DFT (r2SCAN) predicts that the complex formed by As replacing Si and F replacing C in 4H-silicon carbide in No. 186 (4H, charge 0, sites Si[4 C, 1.89–1.90 Å] and C[4 Si, 1.89 Å]) (remark: such values missed their lab check) has an initial-state C 1s core-level binding-energy shift relative to the perfect crystal (single atom 2.9 Å from the defect center, lower value of the 2 inequivalent sites at that distance) of -0.09 eV, a C 1s BE(defective) − BE(pristine), initial state only, single atom, higher-valued of 2 kinds of site at 2.9 Å from the defect centre of 0.40 eV, an initial-state shift in C 1s core-electron binding energy (ΔCEBE) from its perfect-crystal value, for a single atom 3.0 Å from the defect center of 0.30 eV, an initial-state shift in C 1s core-electron binding energy (ΔCEBE) from its perfect-crystal value, for a single atom 3.3 Å from the defect center of 0.36 eV, an initial-state shift in Si 2p core-electron binding energy (ΔCEBE) from its perfect-crystal value, for a single atom 3.4 Å from the defect center of 0.07 eV and an initial-state shift in Si 2p core-electron binding energy (ΔCEBE) from its perfect-crystal value, for a single atom 3.5 Å from the defect center of -0.01 eV.